First-principles data

PET-OMAD-S (machine-learned potential) gives monoclinic Ca-Au-Ga compound Ca6AuGa (space group C2/m) (remark: without LO-TO splitting) a highest-frequency Γ mode without LO–TO splitting of 191 cm⁻¹.
PBE+U predicts that Li2Co2O3 (space group P43212) has a formation energy per atom of -1.63 eV atom⁻¹.
DFT (PBE) predicts that tetragonal ordered HfSn0.5Si0.5O4 (space group I-4m2) has an electron effective mass of 0.60 m0.
DFT (PBEsol) predicts that GeSi2O6 (space group C222) has a computed band gap of 4.60 eV.
PET-OMat-S (machine-learned potential) predicts that monoclinic ordered Si0.5Ge0.375Sn0.125 (space group Pm) (+2% biaxial strain in the (001) plane) has a mean atomic volume of 24.0 Å³ per atom.
LAK predicts that B27 TiSi has a DOS near EF (about ±0.2 eV) of 0.258 states/eV per atom.
HSE06@PBE gives orthorhombic lithium tin oxide (Li2Sn2O5) (space group Ccc2) (+1% uniaxial strain along [010]) a computed band gap of 3.55 eV.
HSEsol gives In2GaAlN4 (space group P3m1) a computed smallest valence-to-conduction band gap at the same k-point of 1.349 eV.
rev-vdW-DF2 gives trigonal TiGeCSi (space group P3m1) a DOS near EF (about ±0.2 eV) of 0.135 states/eV per atom.
DFT (PBE) gives L12 AuCu3 (space group Pm-3m) a DOS near EF (about ±0.2 eV) of 0.271 states/eV per atom and an average vF of 8.549 10⁵ m/s.
DFT (PBEsol) predicts that WZ AlAs has a static dielectric constant ε0 of 11.5. Measurements on AlAs (zincblende, F-43m) find a static permittivity of 10.1 (298 K).
PET-OMAD-S (machine-learned potential) gives hexagonal niobium carbide (NbC) (space group P-6m2) an incompressibility of 261 GPa. As measured, NbC (Fm-3m) has a bulk modulus of 320 GPa (298 K, isothermal).